Computed values

- amorphous SiO2 with 4.1 OH per nm², reaction O-H* + TiCl4 → O-TiCl3* + HCl at a full inhibitor layer of acetic acid (bound by AcOH + OH* → C2H3O2* + H2O; 3.4 per nm²), 1.45 nm² cell, gas at 10 Pa: transition-state theory on r²SCAN+rVV10 (remark: not checked against measurements; one patch of a glass that a learned potential made; the slab has a lower form; with estimated vibrations) Arrhenius activation energy Ea with the adsorbed state as initial state, T = 250 °C 1.38 eV, log10(ν / s⁻¹) of the reaction out of the adsorbed state at 250 °C 13.1, log k (base 10, k in s⁻¹) for the surface reaction from the adsorbed state at 250 °C -0.2, log10 of the reverse rate constant in s⁻¹ at 250 °C 7.1, lg of the reactive collision probability at the surface at 250 °C -9.8